Calculated properties

| formula | symmetry | system | functional | result |
|---|---|---|---|---|
| Sn2TeSe | Pmc21 | lattice fixed to that of Ge2TeSe | vdW-DF-cx | density of states within about 0.4 eV of the Fermi level 0.139 states/eV per atom |
| Ga4Se3S | P3m1 | - | rev-vdW-DF2 | hole mass (harmonic mean over directions) 0.233 m_e |
| WCo2Al | Fm-3m | spins alternating (111) planes | LDA | theoretical band gap 0.0 eV |
| Tl2ZnZrS4 | C2/m | (001) plane strained biaxially by +1% | PBE | volume 24 Å³ per atom |